Calculated properties

Formula & Theory & Remark & Valence-band maximum (VBM) referenced to the vacuum level [eV] & Energy of the bottom of the conduction band, with the vacuum level as zero [eV] \\
\hline
Si(100)-(2×1), with one F on each dimer atom & HSE06//r2SCAN+rVV10 & a thin slab's edges, which may be those of its other face & -7.05 & -5.41 \\